{"formula": "Ag5SnSe6", "sg": "C2/m, No. 12", "xc": "HSE06", "remark": "doubtful: it includes the strain energy of another functional's geometry", "formation energy [eV per atom]": -0.13}
{"formula": "Ba4Pd5Rh3Cd4", "sg": "Cm", "xc": "r2SCAN", "formation energy [eV per atom]": -0.39}
{"formula": "LiAg4Zn4", "sg": "I4/mmm, No. 139", "xc": "r2SCAN+SOC", "formation energy [eV per atom]": -0.08}
{"formula": "MnCr2TaO8", "sg": "Cmmm, No. 65", "xc": "r2SCAN+rVV10", "remark": "not the ground state; doubtful: it includes the strain energy of another functional's geometry", "formation energy [eV per atom]": -2.49}
{"formula": "CaMgP2Te3Se3", "sg": "P1, No. 1", "xc": "r2SCAN+D3(BJ)", "formation energy [eV per atom]": -0.70}
{"formula": "Nb3GeC", "sg": "Cmcm, No. 63", "xc": "PBEsol", "formation energy [eV per atom]": -0.65}
{"formula": "CoNiCu2", "sg": "R3m, No. 160", "xc": "r2SCAN", "formation energy [eV per atom]": 0.04}
{"formula": "Al5PAs4", "sg": "Imm2", "xc": "PET-MAD-S 1.6 (machine-learned potential)", "formation energy [eV per atom]": -0.64}
{"formula": "TiNi8", "sg": "I4/mmm, No. 139", "xc": "r2SCAN", "remark": "doubtful: it includes the strain energy of another functional's geometry", "formation energy [eV per atom]": -0.18}
{"formula": "Ca2SnS2O2", "sg": "Pbam, No. 55", "xc": "PBEsol", "formation energy [eV per atom]": -1.83}
{"formula": "Sc5Ru4Ga", "sg": "P4/mmm, No. 123", "xc": "HSE06", "remark": "doubtful: it includes the strain energy of another functional's geometry", "formation energy [eV per atom]": -0.75}
{"formula": "GaAl3N3Sb", "sg": "P3m1, No. 156", "case": "two-dimensional crystal, 1L nanosheet", "xc": "rVV10", "formation energy [eV per atom]": -0.93}
{"formula": "Y4AgIn", "sg": "P4/mmm, No. 123", "xc": "PBEsol", "formation energy [eV per atom]": -0.28}
{"formula": "ScZrFeGe2", "sg": "C2/m, No. 12", "xc": "r2SCAN+rVV10", "formation energy [eV per atom]": -0.65}
{"formula": "AlNbO4", "sg": "P2, No. 3", "xc": "r2SCAN", "formation energy [eV per atom]": -2.91}
{"formula": "Sc4InSnC2", "sg": "P-6m2", "xc": "r2SCAN", "formation energy [eV per atom]": -0.78}